We ran HSE06 on Re on Hf's site in monoclinic HfO2 [P21/c] (net spin 0 μB at charge +3 and 1 μB at charge +2) (remark: such values missed their lab check) and found that its emission linewidth at 0 K for electron capture by the +3 charge state is 0.52 eV.